Calculated properties

With HSE06, we obtain for the SnBaO3 (001) surface in C2/c (11.0 Å thick) an ionization potential (IP) of 5.53 eV. As measured, SnBaO3 (Pm-3m) has an ionisation energy of 7.01 eV.
With r²SCAN+SOC, we obtain for the AlLiRb2F6 (11-20) surface in P-3m1 (5.9 Å thick) an ionization potential (IP) of 7.53 eV.